Computed values

1. half-Heusler AuMgSn (F4̄3m): PBEsol density of states within about 0.2 eV of the Fermi level 0.343 states/eV per atom, mean Fermi velocity 10.01 10⁵ m/s, Drude plasma energy (mean over directions) 6.613 eV, resistivity times mean free path, ρλ (mean over directions) 12.10 10⁻¹⁶ Ω m²
2. LaPdSn (P-62m), +1.5% uniaxial strain along [11-20]: rSCAN density of states within about 0.2 eV of the Fermi level 0.272 states/eV per atom